{"compound": "GaIrMn", "space_group": "I4̄m2, #119", "method": "DFT-r2SCAN", "shear elastic modulus [GPa]": 39, "modulus of elasticity [GPa]": 106}
{"compound": "IrBa₃O₆", "space_group": "P2₁/c, #14", "method": "DFT-r2SCAN", "shear elastic modulus [GPa]": 24, "modulus of elasticity [GPa]": 68}
{"compound": "CoO", "space_group": "P63/mmc", "method": "r2SCAN+U", "shear elastic modulus [GPa]": 58, "modulus of elasticity [GPa]": 157, "experiment": "CoO (cubic, Fm-3m): Young's modulus = 186 GPa (293 K, polycrystal average from single-crystal data); CoO (rock salt, Fm-3m): shear modulus = 72 GPa (single crystal, 300 K, Hill average from single-crystal constants, resonance)"}
{"compound": "CuMnTi₂", "space_group": "Fm3̄m, #225", "method": "DFT-r2SCAN", "shear elastic modulus [GPa]": 55, "modulus of elasticity [GPa]": 149}
{"compound": "Co2Pd7Te6", "space_group": "C2", "method": "DFT-r2SCAN", "shear elastic modulus [GPa]": 30, "modulus of elasticity [GPa]": 80}
{"compound": "V₃Ti₄N₈", "space_group": "R3̄m, #166", "method": "DFT-r2SCAN", "shear elastic modulus [GPa]": 188, "modulus of elasticity [GPa]": 451}
{"compound": "Ca3ScPS3", "space_group": "P4/mmm", "method": "DFT-r2SCAN", "shear elastic modulus [GPa]": 50, "modulus of elasticity [GPa]": 120}
{"compound": "Co₂CaP₂", "space_group": "I4/mmm, #139", "method": "DFT-r2SCAN", "shear elastic modulus [GPa]": 87, "modulus of elasticity [GPa]": 202}
{"compound": "Co2Rh", "space_group": "Pnma", "method": "DFT-r2SCAN", "shear elastic modulus [GPa]": 94, "modulus of elasticity [GPa]": 248}
{"compound": "Al₁₂Fe", "space_group": "Im3̄, #204", "method": "DFT-r2SCAN", "shear elastic modulus [GPa]": 69, "modulus of elasticity [GPa]": 164}
{"compound": "fluorite-type MgF2", "space_group": "Fm-3m", "method": "DFT-r2SCAN", "shear elastic modulus [GPa]": 40, "modulus of elasticity [GPa]": 108, "experiment": "MgF2 (P42/mnm): shear modulus = 54.7 GPa, Young's modulus = 142 GPa (293 K)"}
{"compound": "AgFeGeO4", "space_group": "I-4", "method": "r2SCAN+U", "shear elastic modulus [GPa]": 19, "modulus of elasticity [GPa]": 52}